Calculated properties

Rb2PdSSe (space group Imm2), neutral Pd vacancy, 35-atom cell
functional: HISS
remark: doubtful: the run may have ended in a false, metastable or unconverged electronic or spin state
calculated widest gap near the Fermi level: 1.647 eV
calculated gap between filled and empty levels: 1.647 eV
net spin moment of the cell: 2 μB

Cr2TaV5 (space group I4/mmm)
functional: r2SCAN
volume: 13.4 Å³/atom

AsIn3SSe2 (space group Pmn21), Si replacing As (Si_As), 1 out of 4
functional: PET-OMat-S (machine-learned potential)
substitution energy: 1.34 eV

Pb7Se2Te5 (space group P-1), Sb replacing Pb (Sb_Pb) (site 1 of 4), 1 out of 14
functional: PBEsol
substitution energy: 1.16 eV

AlLa2O6Ru(11-20) (space group R-3), 8.3 Å thick layer
functional: HSE06
ionization potential: 5.21 eV

MoSbTi2 (space group P4/mmm), Zr replacing Ti (Zr_Ti), 1 out of 16
functional: PBEsol
density of states within about 0.4 eV of the Fermi level: 0.714 states/eV per atom

Al2AsSb (space group Pmm2), neutral Al-on-As antisite defect (Al_As) (site 2 of 2), 48-atom cell, chemical potentials of the pure elements
functional: TM
remark: doubtful: it includes the strain energy of another functional's geometry
formation energy: 3.40 eV

Co3TaTi2(001) (space group Imma), 17.6 Å thick layer
functional: PBEsol
density of states within about 0.2 eV of the Fermi level: 0.911 states/eV per atom

In4Rh5Zr(110) (space group P4/mmm), 6.9 Å thick layer
functional: HSE06
remark: doubtful: it includes the strain energy of another functional's geometry
surface energy: 1.31 J/m2

magnesium tetraboride (space group Pnma), N replacing B (N_B) (4-fold site), 1 out of 32
functional: LDA
remark: doubtful: it includes the strain energy of another functional's geometry
substitution energy: 0.43 eV

Pb4At7I (space group Cm)
functional: r2SCAN+rVV10
volume: 44.3 Å³/atom

AuLa3S6 (space group P-1), Y replacing La (Y_La) (7-fold site), 1 out of 9
functional: TM
calculated widest gap near the Fermi level: 1.034 eV
calculated gap between filled and empty levels: 1.034 eV